DFT results

At the rev-vdW-DF2 level, the band of the bend of SiH bonded to three Si (2 modes per cell) at the reacting site after the step H2Se(g) → SeH* + H* (at the two atoms of one dimer (bare Si and bare Si)) on Cl/Si(001)-(2×1) (fully covered apart from the reacting sites) (in-plane cell area of 2.4 nm²) (remark: the product may have lower forms) shows a harmonic wavenumber (intensity-weighted mean) of 585 cm-1.